First-principles data

At the r2SCAN level, BaP$_2$Zn$_2$ (space group P-3m1, #164) shows an electron effective mass m* of 0.45 m_e. According to r2SCAN, ordered BiIn$_{0.5}$Ga$_{0.5}$O$_3$ (space group R3, #146) has a mean atomic volume of 13.3 Å³ per atom. At the a learned potential, Reuss's bound at 300 K, on a structure that the potential relaxed and DFT didn't level, LiMnNi$_2$O$_4$ (space group Cmmm, #65) shows a MLIP-predicted bulk modulus (Reuss average) at 300 K of 159.6 GPa. At the at 0 K, r²SCAN level, stannous tungstate (SnWO$_4$) (space group Cc, #9) shows a maximum clamped Pockels coefficient r^S of 6.21 pm/V, a clamped Pockels figure of merit n³r maximised over direction of 56.3 pm/V and a maximum clamped n³r/ε (ε along the applied field) of 5.42 pm/V. At the PBEsol level, GeLi$_2$O$_6$W (space group R3, #146) shows a magnetization M of 0.00 μ_B/atom. At the r2SCAN level, CdNa$_3$O$_6$Tc (space group C2, #5) shows a magnetization M of 0.00 μ_B/atom. According to r²SCAN+rVV10, Mg3NCl3 (space group Pm-3m) has a magnetization M of 0.00 μ_B/atom. According to r2SCAN, CuIn$_3$Pb$_2$Se$_7$ (space group Cm, #8) has a magnetization M of 0.00 μ_B/atom.